HSE06 on r²SCAN geometries run on amorphous In-Ga-Zn oxide (In:Ga:Zn = 10:1:1), O atom (bonded to 1 In and 2 Ga; 2.77 Å from the defect) at an O vacancy holding two H (charge 0; as two H on metals; the missing O was bonded to 2 Ga and 1 Zn; nearest metals Ga at 1.6 Å, Ga at 2.1 Å, Zn at 2.1 Å, Ga at 3.2 Å and In at 3.5 Å) (remark: such values missed their lab check; a learned potential made the glass; includes a lasting rearrangement of the glass) finished: ¹⁷O NMR quadrupolar coupling parameter C_Q = 6.57 MHz
PBEsol on rescaled r²SCAN geometries run on iridium monosilicide (Pnma, orthorhombic), suspended (101)-oriented film, 1.66 nm in thickness,, 24 atomic layers, both faces Ir-terminated and cut 0.21 Å above the next Si layer, 300 K, current along [010] (remark: not checked against measurements; functionals differ widely on its moments) finished: ballistic conductance normalised to width = 13.7 G₀/nm, ballistic Landauer conductance per cross-sectional area G/A = 0.640 ×10¹⁵ S/m², specific ballistic conductance (G/A) divided by its bulk value = 0.923, electrical conductivity normalized to the bulk value for the same constant relaxation time = 0.749
r²SCAN on r²SCAN+rVV10 geometries run on BPSG with an atomic ratio B:P:Si = 3:2:14 (modeled as Si28B6P4O75), reaction B-O + HBr → B-Br + H-O of one molecule with one B-O bond, at one 1.36 Å bond picked as typical, with the attacked B bonded to 3 O, and the leaving O to 1 B and 1 Si at an angle of 137° to the bond (remark: the same calculation in r2SCAN+rVV10 missed its lab check on reaction energies; the glass is a bond-switching model; the attacked bond doesn't fully break) finished: reaction energy ΔE referenced to the isolated molecule and the bare glass, negative if favorable = 0.77 eV
HSE06 run on rutile germanium dioxide, oxygen divacancy (V_O–V_O), charge +1, spin 1/2, about C2h symmetry, nucleus: O with 3 Ge at 1.86 to 1.87 Å, 1.86 Å from the atom with the most spin, mean of 2 alike finished: local p-channel spin population (PAW-sphere projection) = 0.033 electrons
r²SCAN+rVV10 run on α-cristobalite SiO2(101) with a single-silanol surface concentration of 4.9 × 10¹⁴ cm⁻², reaction O-AlMeCl* + H2O2 → O-AlCl(OOH)* + CH4 (co-reactant's ligand exchange; following O-H* + AlMe2Cl → O-AlMeCl* + CH4; the grafted Al is bonded to one O and one OH of the surface), 1.63 nm² cell finished: Δμz per cell (z outward, surface after the step minus surface before, any gaseous product removed) = 0.43 e Å
HSE06 on r²SCAN geometries run on amorphous Ga-Zn oxide (Ga:Zn = 5:1), O atom (bonded to 3 Ga; 3.74 Å from the defect) at interstitial H (charge -1; as H on metal; nearest metals Ga at 1.7 Å, Zn at 1.7 Å, Ga at 3.0 Å, Ga at 3.1 Å and Ga at 3.2 Å) (remark: such values missed their lab check; a learned potential made the glass; usually not the lowest form at this charge; includes a lasting rearrangement of the glass) finished: ¹⁷O NMR quadrupolar coupling parameter C_Q = 5.37 MHz
HSE06-D3(BJ)//r²SCAN+rVV10 run on CuCl surface with (110) orientation, ligand transfer Cl* + SiI(CH3)3 → I* + SiCl(CH3)3, which hands I to a top Cu atom (originally bonded to 3 Cl), 1.60 nm² cell (remark: not checked against measurements; the whole slab distorted, so it may not be the real surface) finished: E_ads before reaction (negative = bound) = -0.96 eV, energy change of reaction, separated reactants to products after desorption = -0.64 eV, final-state energy before desorption, relative to the separated reactants = -0.68 eV, product desorption energy = 0.03 eV, reaction energy ΔE = E(separated products) − E(separated reactants), lowest-energy surface structure found = -0.76 eV
r²SCAN+rVV10//rev-vdW-DF2 run on Mo(acac)3 adsorbed on Mo(110) precovered with 1.1 acac per nm², 1.75 nm² cell, acac: acetylacetonate (remark: the same calculation in rev-vdW-DF2 missed its lab check on clean surfaces; the layer rearranges into a higher form than its reference, and a lower one may exist; the search may have missed a lower arrangement of the layer) finished: binding energy to the surface (negative if bound) = -6.37 eV, change in adsorption energy relative to the clean surface (positive = weaker binding) = 0.92 eV